Q: What does r2SCAN + Boltzmann transport with a constant mean free path give for Pd<sub>5</sub>TlSe (P4/mmm, No. 123) (r2SCAN structure) (remark: this method missed its lab check)?
A: The Hall carrier density at 295 K from the absolute value of the average Hall coefficient is 1.65 ×10²² cm⁻³ and the Hall mobility μ<sub>H</sub> at 295 K per nanometer of mean free path is 1.95 cm² V⁻¹ s⁻¹.

Task: estimate the HSE06 (partly with r2SCAN force constants) + T-matrix and Boltzmann transport result for a substitutional Cl impurity at the O site (ClO) in monoclinic Ga<sub>2</sub>O<sub>3</sub> (threefold (two octahedral Ga neighbors) O site, charge +1, no free-carrier scattering, 1e20 defects/cm³) (remark: the same calculation in r2SCAN missed its lab check on dopants that give free carriers; the longest shear waves are probably too slow).
Answer: average mass-only phonon-defect scattering rate at 1 THz 0.0059 ns⁻¹

Q: What does r2SCAN+rVV10 give for a Hf atom (bonded to 4 O, and to Ru of the surface) of intact adsorbed Hf(OMe)4 on adsorbate-free Ru (0001) facet (coverage 0.99 per nm²)?
A: The distance from Hf to its nearest bonded O neighbour is 1.92 angstrom, the maximum Hf–O bond length is 2.11 angstrom, the interatomic distance of the Hf-Ru bond (adsorbate to substrate) is 2.60 angstrom and the height h above the top non-H atom of the adsorbate-free slab is 2.3 angstrom.

Q: What does r2SCAN ΔSCF on r2SCAN+rVV10 geometries give for a surface O atom (bonded to 3 Al, and to Hf of the adsorbate; 0.1 Å below the adsorbate-free surface's top heavy atom; one of 3 alike) beside the adsorbed product of the step Hf(NEtMe)4 → Hf(NEtMe)3* + NEtMe* on bare α-Al<sub>2</sub>O<sub>3</sub> (0001) substrate (coverage 0.73 per nm²) (remark: its lab check passed, but had no case like this; the product may have lower forms)?
A: The O 1s binding energy (referenced to the vacuum level of the adsorbate-free surface, calibrated to one measured line) is 535.74 eV, the binding energy offset of the oxygen 1s photoemission peak from the substrate's own peak is 0.40 eV, the initial-state component of the O 1s binding energy shift with respect to the substrate line is 0.42 eV and the final-state component of the O 1s CLS (referenced to the substrate line) is -0.02 eV.

Task: estimate the DFT-HSE06 result for the N_O defect in a-In-Ga-O (In/Ga = 1/5) (at an O site originally bonded to Ga at 1.87 Å, Ga at 1.94 Å, In at 2.16 Å, Fermi level at the conduction band minimum, against ½N2 and ½O2) (remark: a learned potential made the glass; not checked against measurements, and a related check on crystals missed; a single hole may be bound too weakly; one site in one model).
Answer: E^f (q = 0) 4.53 eV

Task: estimate the r2SCAN ΔSCF result for an O atom (neighbours Zn at 1.90 Å (which has 4 O), In at 2.10 Å (5 O), In at 2.12 Å (6 O); 2.37 Å from the defect) at interstitial H (charge -1; as H on metal; nearest metals In at 1.8 Å, In at 2.0 Å, In at 2.9 Å, In at 2.9 Å and In at 3.0 Å) in amorphous In-Zn-O with In:Zn = 1:1 (remark: not checked against measurements; a learned potential made the glass; usually not the lowest form at this charge; without the cell's charged background, about 0.2 eV higher per unit of positive charge).
Answer: E<sub>B</sub>(O 1s) − ⟨E<sub>B</sub>(O 1s, defect-free film)⟩ -0.61 eV

Task: estimate the DFT-HSE06 result for a substitutional Y impurity at the Hf site (YHf) in HfZrO<sub>4</sub> (P2<sub>1</sub>, No. 4) (an ordered alloy).
Answer: distance between Y and its nearest neighbor O in the +1 charge state 2.11 angstrom, off-centre displacement of the Y atom at charge +1 0.25 angstrom, distance between Y and its nearest neighbor O in the -1 charge state 2.15 angstrom and off-centre displacement of the Y atom at charge -1 0.05 angstrom

Q: What does transition-state theory on rev-vdW-DF2//r2SCAN+rVV10 give for methoxo(methyl)bis(methylcyclopentadienyl)hafnium adsorbed on a full inhibitor layer of trimethoxy(propyl)silane (bound by Si(nPr)(OMe)3 + H* → SiC5H13O2* + CH4O; 2.8 per nm²) on amorphous SiO2 with 4.1 OH per nm² (1.45 nm² cell, gas at 10 Pa) (remark: not checked against measurements; one patch of a glass that a learned potential made; the slab has a lower form; with estimated vibrations)?
A: The log10(equilibrium coverage) of the molecularly adsorbed species at 250 °C, as a fraction of sites and with reactions neglected is -9.4.

Task: estimate the rev-vdW-DF2 result for the reaction 13/4 IrSi(s) + [IrCl3]2(g) → 7/4 Ir3Si(s) + 3/2 SiCl4(g) (remark: this method missed its lab check, putting depositions too far uphill).
Answer: reaction energy from total electronic energies -6.46 eV, reaction Gibbs energy at 200 °C with all gaseous species at partial pressures of 1 bar -6.62 eV, reaction Gibbs energy at 300 °C with all gaseous species at partial pressures of 1 bar -6.64 eV and reaction Gibbs energy at 400 °C with all gaseous species at partial pressures of 1 bar -6.67 eV

Q: What does r2SCAN+rVV10 give for a free-standing (100) film of 6 cation layers cut from rock salt (Fm-3m) GaN (bare) (remark: the same calculation in HSE06 missed its lab check; the k-mesh can miss a band edge)?
A: The ionization energy from the bulk VBM averaged over both surfaces is 4.88 eV.

Task: estimate the DFT-HSE06 result for Ba (Im-3m, No. 229) (r2SCAN structure) (remark: the structure isn't fully relaxed).
Answer: ballistic-limit conductance per cross-sectional area, current crossing the (001) plane 0.271 ×10¹⁵ S/m², ballistic-limit conductance per cross-sectional area, current crossing the (110) plane 0.274 ×10¹⁵ S/m² and ballistic-limit conductance per cross-sectional area, current crossing the (111) plane 0.275 ×10¹⁵ S/m²

Task: estimate the r2SCAN on r2SCAN+rVV10 geometries result for a free-standing ZrO<sub>2</sub> slab (parent phase: tetragonal P42/nmc, orientation: (101), cation layers: 6) (indexed on a 3.6 × 3.6 × 5.2 Å cell, bare, doped with 2 Y for Zr and 1 O vacancy per 45 Å² cell, dopants in the outermost cation layer) (remark: the same calculation in r2SCAN+rVV10 missed its lab check; the doped film is only metastable with the dopants in the middle).
Answer: dopant segregation energy E<sub>seg</sub> referenced to the film's middle layers (negative when segregation is favoured) -0.528 eV per Y

Q: What does RPBE//r2SCAN+rVV10 give for the etch step *Hf + *NH2 + HF(g) → *Hf-F + NH3(g) (HF turning NH2 into NH3) on aminated monoclinic HfO<sub>2</sub>(001) surface carrying 3.8 μ-NH<sub>2</sub> and 3.8 μ-OH groups per nm² (1.06 nm² cell) (remark: not checked against measurements; a better way to the gas may need less; no saddle was found; the barrier from the intact adsorbed state is unknown; the surface is metastable, as it has a lower form)?
A: The max_(i<j) (E<sub>j</sub> − E<sub>i</sub>) along the reaction path, including desorption is 0.34 eV.

Task: estimate the DFT-r2SCAN result for Co at the Σ9 (111)/(-1-15)[1-10] asymmetric tilt grain boundary in fcc Cu (substituting for Cu 3.6 Å from the boundary plane, one solute atom per 1.00 nm²) (remark: this method missed its lab check).
Answer: solute binding energy relative to a substitutional site in bulk Cu, negative if bound 0.01 eV

Q: What does a collision-limit estimate on ωB97M(2)//PBE0-D3(BJ) give for the gas-phase reaction NbF5(PMe3) → NbF5 + PMe3 (remark: not checked against measurements)?
A: The upper limit of log10 k∞ (k∞ in s⁻¹) at 200 °C is 5.0, the upper limit of log10 k∞ (k∞ in s⁻¹) at 300 °C is 7.1 and the upper limit of log10 k∞ (k∞ in s⁻¹) at 400 °C is 8.6.

Q: What does LAK with a full core hole on r2SCAN geometries give for an O atom (of a hydroxyl; neighbours Zn at 1.97 Å (which has 4 O), In at 2.13 Å (6 O); H at 0.986 Å; 0.99 Å from the defect) at interstitial H (charge +1; as a hydroxyl; nearest metals Zn at 2.6 Å, In at 2.6 Å, In at 2.8 Å, Zn at 2.8 Å and Ga at 3.0 Å) in amorphous In-Ga-Zn-O (In:Ga:Zn = 1:1:2) (1 eV broadening, energy scale calibrated to ZnO's measured peak) (remark: such values missed their lab check; a learned potential made the glass)?
A: The O K-edge XANES onset energy at σ = 0.25 Mb is 532.93 eV, the centroid energy of the O K-edge absorption spectrum between 528 and 548 eV is 539.38 eV, the position of the 1st of 3 absorption peaks at the O K edge is 536.7 eV, the absorption peak position E<sub>peak</sub> at the O K edge (peak 2 of 3) is 538.8 eV and the E<sub>peak</sub> (O K-edge absorption, peak 3 of 3) is 546.4 eV.